Simulation summary

the reaction Ru(cod)(CO)3(g) + 10 H2(g) → Ru(s) + 3 CO(g) + 8 CH4(g) (cod: 1,5-cyclooctadiene) was studied in ωB97M(2) with measured sublimation enthalpies (remark: the same calculation in ωB97M-V missed its lab check), where its Δ_rH(298 K) equals -5.60 eV. Within ωB97M-V with measured sublimation enthalpies, deposition of solid Mo from gaseous MoI₄ and CH₃OH by MoI₄ + 2 CH₃OH → Mo + 2 HCHO + 4 HI, with all other species gaseous (remark: this method missed its lab check) is found to have a Δ_rH(298 K) of 1.64 eV. Within ωB97M-V with measured sublimation enthalpies and rev-vdW-DF2's formation energy of the solid, the reaction Ir(Me-amd)(CO)2(g) + SiH3CH3(g) → IrSi(s) + 3/2 CH3CHNCH3(g) + 1/2 CH2NH(g) + 2 CO(g) + 3/2 H2(g) (Me-amd: N,N'-dimethylacetamidinate) (remark: this method missed its lab check) is found to have a Δ_rH(298 K) of 0.27 eV. Within ωB97M(2) with measured sublimation enthalpies and rev-vdW-DF2's formation energy of the solid, the reaction 3 Ir(EtCp)(cod)(g) + 5 SiH3N(CH3)2(g) → Ir3Si5(s) + 3 cyclo[C(CHCH3)CHCHCHCH](g) + 3 CHCCCH(g) + 17/2 C2H2(g) + 5 HCN(g) + 28 H2(g) (cod: 1,5-cyclooctadiene) (remark: the same calculation in ωB97M-V missed its lab check) is found to have a Δ_rH(298 K) of 43.25 eV. the reaction 3 Rh(C2H4)2Cp(g) + 8 SiH3Cl(g) → Rh3Si4(s) + 3 CpH(g) + 4 SiCl2(g) + 6 C2H4(g) + 21/2 H2(g) was studied in ωB97M(2) with measured sublimation enthalpies and rev-vdW-DF2's formation energy of the solid (remark: the same calculation in ωB97M-V missed its lab check), where its Δ_rH(298 K) equals 1.59 eV. Within CCSD(T) with measured sublimation enthalpies and rev-vdW-DF2's formation energy of the solid, the reaction 7 AlH3(N(CH3)3)(g) + TiBr4(g) → Al3Ti(s) + 4 AlH2Br(g) + 7 N(CH3)3(g) + 13/2 H2(g) is found to have a Δ_rH(298 K) of 2.59 eV. the reaction 6 Al(CH3)3(g) + 1/2 [ScBr3]2(g) → Al3Sc(s) + 3 AlBr(g) + 18 CH3(g) was studied in ωB97M-V with measured sublimation enthalpies and rev-vdW-DF2's formation energy of the solid (remark: this method missed its lab check), where its Δ_rH(298 K) equals 35.97 eV. Within ωB97M-V with measured sublimation enthalpies, the reaction Ir(acac)3(g) + 3/2 BH3(g) → Ir(s) + 3/2 BH2OC(CH3)(CHC(CH3)(O))(g) + 3/2 Hacac(g) (Hacac: acetylacetone (enol), acac: acetylacetonate) (remark: this method missed its lab check) is found to have a Δ_rH(298 K) of -3.66 eV. Within ωB97M(2) with measured sublimation enthalpies, the reaction 1/4 [CuCl]4(g) + 1/2 N2H4(g) → Cu(s) + 1/2 NHNH(g) + HCl(g) (remark: the same calculation in ωB97M-V missed its lab check) is found to have a Δ_rH(298 K) of 0.80 eV. Within ωB97M-V with measured sublimation enthalpies and rev-vdW-DF2's formation energy of the solid, the reaction Nb(N(CH3)2)5(g) + 2 SiHCl3(g) → NbSi2(s) + 5 CH3NCH2(g) + 1/2 H2(g) + 6 HCl(g) (remark: this method missed its lab check) is found to have a Δ_rH(298 K) of 7.99 eV. Within ωB97M-V with measured sublimation enthalpies and rev-vdW-DF2's formation energy of the solid, the reaction 2 Al(CH3CH(CH2)CH3)3(g) + 1/2 [RhCl(CO)2]2(g) → RhAl(s) + Al(CH3CH(CH2)CH3)2Cl(g) + 4 CH3C(CH2)CH3(g) + 2 CO(g) + 2 H2(g) (remark: this method missed its lab check) is found to have a Δ_rH(298 K) of -0.05 eV. the reaction Ni(Me-amd)2(g) + Si2H6(g) → NiSi2(s) + HMe-amd(g) + CH3NCCH2(g) + CH2NH(g) + 3 H2(g) (HMe-amd: N,N'-dimethylacetamidine, Me-amd: N,N'-dimethylacetamidinate) was studied in CCSD(T) with measured sublimation enthalpies and rev-vdW-DF2's formation energy of the solid, where its Δ_rH(298 K) equals 0.06 eV.